Q: What does r²SCAN ΔSCF give for an O atom (neighbours Zn at 1.92 Å (which has 4 O), Zn at 1.94 Å (4 O), In at 2.08 Å (5 O), Zn at 2.08 Å (4 O); 2.96 Å from the defect) at an O vacancy holding one H (charge +1; as H on metal; the missing O was bonded to 1 In and 3 Zn; nearest metals Zn at 1.8 Å, In at 2.1 Å, Zn at 2.5 Å, Zn at 2.6 Å and Zn at 2.9 Å) in a-InZnO (In:Zn = 1:3) (remark: not checked against measurements; a learned potential made the glass; without the cell's charged background, about 0.2 eV higher per unit of positive charge)?
A: The O 1s chemical shift in binding energy, referenced to the average of all O sites in the defect-free film is 0.51 eV.

Q: What does HSE06 ΔSCF give for an O atom (bonded to 1 H at 0.96 Å and 1 Ge at 1.74 Å with an angle of 117°; bonded to the added H; 1.9 Å into the amorphous GeO2 from the interface) at interstitial H (charge 0; spin moment 1 μB; 2.4 Å into the amorphous GeO2 from the interface) in a stack of GeO2-on-germanium system with (001) substrate orientation (remark: atoms' shifts narrowly missed their lab check; one small model of the interface; the mean of any spin-split line; the H stays a proton, with its electrons on the stack's own atoms)?
A: The E_B − ⟨E_B⟩ for O 1s (average taken inside the amorphous GeO2 without the defect) is 0.60 eV.

Task: estimate the HSE06 ΔSCF on r²SCAN+rVV10 geometries result for an O atom (bonded to H and C, and to Ti of the surface) of intact adsorbed EtOH on hydroxylated anatase TiO2(001), with 4.7 terminal OH per nm² (coverage 0.78 per nm²) (remark: not checked against measurements; the real surface's full reconstruction is left out).
Answer: ΔBE of O 1s vs. O bonded to H and C in gas-phase C2H5OH 0.51 eV

Q: What does r²SCAN ΔSCF on HSE06 geometries give for an O atom (bonded to 3 Al at 1.74 to 1.91 Å; 3.6 Å from the defect's centre; 1.5 Å into the amorphous Al2O3 from the interface) at an O vacancy with added 2 F (charge 0; 0.2 Å into the amorphous Al2O3 from the interface) in a stack of amorphous Al2O3 on amorphous SiO2 (remark: atoms' shifts narrowly missed their lab check; one small model of the interface)?
A: The E_B − ⟨E_B⟩ for O 1s (average taken inside the amorphous Al2O3 without the defect) is -0.48 eV.

Task: estimate the RPBE ΔSCF on r²SCAN+rVV10 geometries result for an O atom (in C8H10O2Ru; bonded to C; the higher in binding energy of 2 such) of the adsorbed product of the step Ru(dmbd)(CO)3 → Ru(dmbd)(CO)2* + CO* (dmbd = 2,3-dimethylbutadiene) on Pt(111)-(2×2) with 0.25 ML of O in fcc sites (adsorbed at an areal density of 0.94/nm²) (remark: not checked against measurements; the program warned about the relaxation's electronic state; the product may have lower forms).
Answer: ΔE_B(O 1s) with Φ of the adsorbate-free surface added, referenced to the O site bonded to C in gaseous Ru(2,3-dimethylbutadiene)(CO)3 -2.06 eV

Task: estimate the PBEsol ΔSCF on r²SCAN geometries result for an O atom (bonded to 2 Ti at 2.14 to 2.33 Å and 3 Zr at 2.22 to 2.37 Å; 2.4 Å from the defect's centre; 1.5 Å outside the electrode's outer plane that the polarization points towards) at a Ti vacancy (in the electrode's outer plane that the polarization points towards) in a stack of TiN(111)/o-Hf0.5Zr0.5O2/TiN(111) capacitor (remark: atoms' shifts narrowly missed their lab check; one small model of the interface; atoms move off their sites; the stack's own moments are left out).
Answer: ΔBE (O 1s, same atom, with defect minus without) -0.01 eV, initial-state component of the O 1s CLS vs. the same atom in the defect-free cell -0.08 eV and core-hole screening contribution to the O 1s shift with respect to the same atom in the absence of the defect 0.07 eV

Task: estimate the r²SCAN ΔSCF result for an O atom (neighbours Ga at 1.80 Å (which has 4 O), Ga at 1.88 Å (4 O), Zn at 1.95 Å (5 O)) in a-GaZnO (Ga:Zn = 1:1) (defect-free quenched configuration #4) (remark: not checked against measurements; a learned potential made the glass).
Answer: O 1s chemical shift in binding energy, referenced to the average of all O sites in the defect-free film 0.06 eV

Q: What does r²SCAN ΔSCF give for an O atom (neighbours Ga at 1.81 Å (which has 4 O), Ga at 1.88 Å (4 O), Ga at 1.88 Å (5 O)) in a-GaZnO (Ga:Zn = 5:1) (defect-free quenched configuration #5) (remark: not checked against measurements; a learned potential made the glass)?
A: The O 1s chemical shift in binding energy, referenced to the average of all O sites in the defect-free film is 0.17 eV.

Q: What does r²SCAN ΔSCF give for an added O atom (bonded to 5 Ti at 2.00 to 2.31 Å; in the electrode's outer plane) at O on N's site (in the electrode's outer plane) in a stack of TiN(001)/a-ZrO2/TiN(001) MIM structure with 5.2 added oxygen atoms per nm² (remark: atoms' shifts narrowly missed their lab check; one small model of the interface; the shift's zero is unsure by a few tenths of an eV)?
A: The ΔE_B(O 1s) relative to the mean E_B 3 to 5.5 Å from the metal in amorphous ZrO2 without the defect is 0.44 eV.

Q: What does HSE06 ΔSCF on r²SCAN geometries give for an O atom (neighbours Zn at 2.05 Å (which has 4 O), In at 2.09 Å (4 O), In at 2.11 Å (5 O); 2.55 Å from the defect) at an O vacancy holding two H (charge 0; as two H on metals; the missing O was bonded to 2 In and 1 Zn; nearest metals Zn at 1.8 Å, In at 1.9 Å, In at 2.4 Å, In at 3.1 Å and Zn at 3.6 Å) in a-InZnO (In:Zn = 1:2) (remark: not checked against measurements; a learned potential made the glass)?
A: The O 1s chemical shift in binding energy, referenced to the average of all O sites in the defect-free film is 0.43 eV.

Q: What does HSE06 ΔSCF give for an O atom (bonded to 3 Al at 1.83 to 1.92 Å and 1 Hf at 2.38 Å; 0.8 Å into the amorphous Al2O3 from the interface) in a stack of orthorhombic HfO2(100) slab supported on non-crystalline Al2O3 (remark: atoms' shifts narrowly missed their lab check; one small model of the interface)?
A: The O 1s chemical shift from the average binding energy in the bulk-like region of the amorphous Al2O3 is 0.10 eV.

Task: estimate the r²SCAN ΔSCF result for an O atom (neighbours Ga at 1.80 Å (which has 4 O), In at 2.08 Å (5 O), In at 2.11 Å (6 O)) in a-InGaZnO (In:Ga:Zn = 4:1:1) (defect-free quenched configuration #5) (remark: not checked against measurements; a learned potential made the glass).
Answer: O 1s chemical shift in binding energy, referenced to the average of all O sites in the defect-free film 0.28 eV

Q: What does r²SCAN ΔSCF on HSE06 geometries give for an O atom (bonded to 2 Si at 1.61 to 1.65 Å with an angle of 148°; 2.2 Å from the defect's centre; 1.1 Å into the amorphous SiO2 from the Si/SiO2 interface at the channel's upper face) at an O vacancy (charge 0; 0.1 Å into the amorphous SiO2 from the Si/SiO2 interface at the channel's upper face) in a stack of HfO2/SiO2 bilayer on (001) silicon (remark: atoms' shifts narrowly missed their lab check; one small model of the interface)?
A: The E_B(O 1s) − mean E_B(O 1s, interior of defect-free a-SiO2 on the upper channel face) is -0.60 eV.

Task: estimate the LAK ΔSCF on r²SCAN geometries result for an O atom (neighbours In at 2.06 Å (which has 6 O), In at 2.18 Å (6 O), In at 2.24 Å (6 O), In at 2.48 Å (5 O); 2.58 Å from the defect) at an O vacancy holding one H (charge +1; as H on metal; the missing O was bonded to 2 In and 1 Ga; nearest metals Ga at 1.9 Å, In at 2.1 Å, In at 2.7 Å, In at 3.3 Å and In at 3.5 Å) in a-InGaO (In:Ga = 2:1) (remark: not checked against measurements; a learned potential made the glass; without the cell's charged background, about 0.2 eV higher per unit of positive charge).
Answer: O 1s chemical shift in binding energy, referenced to the average of all O sites in the defect-free film 0.15 eV

Q: What does PBEsol ΔSCF on r²SCAN geometries give for the Y_Hf-F_O associate in zircon-type HfSiO4 (charge 0, atom: O with 1 Si at 1.61 Å, 1 Hf at 2.18 Å and 1 Y at 2.21 Å, 2.2 Å from the defect) (remark: such values missed their lab check)?
A: The O 1s core-level binding energy shift from the defect-free crystal is -0.35 eV.

Task: estimate the LAK ΔSCF on r²SCAN geometries result for an O atom (neighbours Zn at 2.00 Å (which has 4 O), In at 2.11 Å (5 O), Zn at 2.15 Å (4 O), In at 2.22 Å (5 O); 3.76 Å from the defect) at an O vacancy holding one H (charge -1; as H on metal; the missing O was bonded to 2 In and 2 Zn; nearest metals In at 1.6 Å, In at 2.0 Å, Zn at 2.1 Å, Zn at 3.2 Å and Zn at 3.5 Å) in a-InGaZnO (In:Ga:Zn = 5:1:3) (remark: not checked against measurements; a learned potential made the glass; metals trap two of the electrons, and in HSE06 such forms are almost never as stable as charge +1; without the cell's charged background, about 0.2 eV higher per unit of positive charge).
Answer: O 1s chemical shift in binding energy, referenced to the average of all O sites in the defect-free film 0.25 eV

Task: estimate the HSE06 ΔSCF on r²SCAN geometries result for an O atom (neighbours Ga at 1.87 Å (which has 4 O), Zn at 1.96 Å (4 O), Zn at 2.02 Å (3 O), Zn at 2.26 Å (4 O); 2.62 Å from the defect) at an O vacancy (charge 0; the missing O was bonded to 1 Ga and 2 Zn; nearest metals Ga at 1.5 Å, Zn at 1.5 Å, Zn at 1.8 Å, Ga at 3.1 Å and Zn at 3.2 Å) in a-GaZnO (Ga:Zn = 1:5) (remark: not checked against measurements; a learned potential made the glass).
Answer: O 1s chemical shift in binding energy, referenced to the average of all O sites in the defect-free film 0.12 eV

Task: estimate the LAK ΔSCF on r²SCAN geometries result for an O atom (of a hydroxyl; neighbours Ga at 1.91 Å (which has 5 O), Ga at 1.96 Å (5 O); H at 0.986 Å; 0.99 Å from the defect) at interstitial H (charge -1; as a hydroxyl; nearest metals Ga at 2.4 Å, Ga at 2.5 Å, Ga at 2.5 Å, Ga at 2.7 Å and Ga at 2.8 Å) in a-InGaO (In:Ga = 1:5) (remark: a learned potential made the glass; metals trap two of the electrons, and in HSE06 such forms are almost never as stable as charge +1; without the cell's charged background, about 0.2 eV higher per unit of positive charge).
Answer: O 1s chemical shift in binding energy, referenced to the average of all O sites in the defect-free film 1.37 eV

Task: estimate the LAK ΔSCF on r²SCAN geometries result for an O atom (of a hydroxyl; neighbours In at 2.18 Å (which has 6 O), In at 2.25 Å (6 O); H at 0.967 Å; 0.97 Å from the defect) at interstitial H (charge +1; as a hydroxyl; nearest metals In at 2.7 Å, In at 2.8 Å, In at 3.0 Å, Ga at 3.2 Å and Ga at 3.3 Å) in underdense amorphous InGaZnO4 of density 5.53 g/cm³ (remark: a learned potential made the glass; includes a lasting rearrangement of the glass; without the cell's charged background, about 0.2 eV higher per unit of positive charge).
Answer: O 1s chemical shift in binding energy, referenced to the average of all O sites in the defect-free film 1.06 eV

Q: What does HSE06 ΔSCF give for an O atom (bonded to 3 Al at 1.77 to 1.88 Å; 4.1 Å from the defect's centre; 3.7 Å into the amorphous Al2O3 from the interface) at an O vacancy with added 2 F (charge 0; 2.4 Å into the amorphous Al2O3 from the interface) in a stack of amorphous Al2O3 on amorphous InGaZnO4 (remark: atoms' shifts narrowly missed their lab check; one small model of the interface)?
A: The E_B − ⟨E_B⟩ for O 1s (average taken inside the amorphous Al2O3 without the defect) is 0.51 eV.

Q: What does HSE06 ΔSCF on r²SCAN geometries give for an O atom (neighbours In at 2.10 Å (which has 6 O), In at 2.11 Å (5 O), In at 2.14 Å (6 O); 2.56 Å from the defect) at an O vacancy holding two H (charge 0; as two H on metals; the missing O was bonded to 3 In; nearest metals In at 2.0 Å, In at 2.3 Å, In at 2.5 Å, Zn at 2.9 Å and In at 3.4 Å) in amorphous In-Zn oxide (In:Zn = 5:1) (remark: not checked against measurements; a learned potential made the glass)?
A: The O 1s chemical shift in binding energy, referenced to the average of all O sites in the defect-free film is -0.86 eV.

Q: What does PBEsol ΔSCF on r²SCAN+rVV10 geometries give for an O atom (bonded to C and Ti) of intact adsorbed Ti(OMe)4 on pristine Ir(111) (adsorbed at an areal density of 0.98/nm²) (remark: not checked against measurements)?
A: The core-level O 1s binding-energy shift (relative to O bonded to C and Ti in gaseous Ti(OMe)4, after adding the adsorbate-free surface's work function) is -0.37 eV.

Task: estimate the r²SCAN ΔSCF result for an O atom (of a hydroxyl; neighbours Ga at 2.00 Å (which has 5 O), Ga at 2.14 Å (6 O), In at 2.32 Å (5 O); H at 0.987 Å; 0.99 Å from the defect) at interstitial H (charge -1; as a hydroxyl; nearest metals Ga at 2.5 Å, Ga at 2.5 Å, Ga at 2.5 Å, Ga at 2.6 Å and In at 2.8 Å) in a-InGaO (In:Ga = 1:2) (remark: a learned potential made the glass; metals trap two of the electrons, and in HSE06 such forms are almost never as stable as charge +1; includes a lasting rearrangement of the glass; without the cell's charged background, about 0.2 eV higher per unit of positive charge).
Answer: O 1s chemical shift in binding energy, referenced to the average of all O sites in the defect-free film 0.61 eV

Q: What does HSE06 ΔSCF give for an O atom (bonded to 3 Al at 1.83 to 2.06 Å and 1 Sn at 2.18 Å; bonded to the added Sn; 2.0 Å into the amorphous Al2O3 from the interface) at Sn on Ga's site with added H (charge +2; 0.6 Å into the amorphous InGa3Zn2O8 from the interface) in a stack of bilayer of a-Al2O3 on top of a-InGa3Zn2O8 (remark: atoms' shifts narrowly missed their lab check; one small model of the interface; includes a wider rearrangement of the stack; an unsure alignment)?
A: The E_B − ⟨E_B⟩ for O 1s (average taken inside the amorphous Al2O3 without the defect) is 1.00 eV.